Within HSE06, Ni on the Si site (Ni_Si) in 3C-carborundum (3C polytype, q = -1, S = 3/2, ~Td) is found to have a spin population summed over all C atoms of 1.09 electrons, a spin population summed over all Ni atoms of 1.72 electrons and a spin population summed over all Si atoms of 0.19 electrons.